DFT results

formula & system & theory & remark & result \\
\hline
Ge(111), with one Cl on each top Ge atom & etch step F(g) → F (on the site's own Ge), with none of the surface's bonds parted (the first reaction of F• near the Ge-Ge back bond of (*Ge)3GeCl), 1.25 nm² cell & HSE06-D3(BJ)//r²SCAN+rVV10 & its k-points omit Γ, so the gap may be too wide & computed gap of the thin slab with its surface states (before the step) 1.72 eV; highest occupied level of the slab (before the step, relative to vacuum) -6.53 eV; lowest unoccupied level of the slab (before the step, relative to vacuum) -4.81 eV \\
a Si dangling bond (backed by two O and one Si) with added CH3 near the interface of SiO2 on Si(001) (model 2) & 0.9 Å into the amorphous SiO2 from interface 1 & DFT-HSE06 & one site in one model; the defect moves or rebonds away from this site; the site was built around H, so may be tight; a lower structure may be missing; its depth differs with its charge; not checked against measurements & passivation reaction energy (negative if exothermic) exchanging atoms with graphite and H2 molecules (Fermi level at mid-gap of Si) -1.13 eV; passivation reaction energy (negative if exothermic) from CH4, releasing 1/2 H2 (Fermi level at mid-gap of Si) 0.24 eV \\
bare Si(100), with buckled dimers (p(2×2)) & reaction Si(OEt)4 → Si(OEt)3* + OEt* (dissociative adsorption), 1.18 nm² cell & r²SCAN+rVV10 & so low a frequency is only rough & lower bound on the transition state's imaginary frequency 35 cm-1 \\
O vacancy occupied by a single H atom in amorphous In-Ga-Mg-O (In:Ga:Mg = 1:1:1) & - & HSE06 (relaxed in HSE06) & a learned potential made the glass; not checked against measurements; leaves out levels buried in the valence band; some of its traps are shallow in r2SCAN, and may ionise in a larger cell & standard deviation over sites of the filled Kohn-Sham defect level (charge -1) 0.24 eV \\
pristine AlN(10-10) & adsorbed product of the step SiH3(NiPr2) → SiH3* + NiPr2*, adsorbate coverage of 1.08 per nm² & r²SCAN on r²SCAN+rVV10 geometries & the product may have lower forms & shift of the vacuum level by the adsorbate (relative to the adsorbate-free surface) -0.81 eV \\
AlEt3 adsorbed on fluorinated bixbyite Y2O3(111), with 3.1 bridging F per nm² & molecular adsorption, coverage 0.52 nm⁻² & HSE06-D3//r²SCAN+rVV10 & not checked against measurements; counts from the monomer, though the vapour can be largely dimers & adsorption energy (negative if bound) -2.90 eV \\
bare Pt(111) & recoil ejection of Pt from the surface, kick along the outward normal to the Pt atom, which has 9 Pt-Pt bonds to the surface and is outermost, 0.80 nm² cell at 0 K, one trajectory after a recoil of 7.781 eV & r²SCAN molecular dynamics & - & rise of the Pt (at 21.26 fs) 0.58 Å; rise of the Pt (at 38.55 fs) 1.03 Å; rise of the Pt (at 61.22 fs) 1.56 Å; rise of the Pt (at 82.81 fs) 2.01 Å; rise of the Pt (at 114.23 fs) 2.54 Å; rise of the Pt (at 150.23 fs) 3.00 Å \\
S at the Si site near the interface of HfO2/SiO2 on Si0.75Ge0.25(001) pseudomorphic to Si & Si0.75Ge0.25 side, 2.5 Å from interface 1, i.e. the upper (001) face of Si0.75Ge0.25 meeting SiO2 & HISS & one site in one model; shallow levels aren't counted; includes a wider rearrangement of the stack & stable charge with the Fermi level at the VBM of Si0.75Ge0.25 2 e; stable charge with the Fermi level at the CBM of Si0.75Ge0.25 0.00 e \\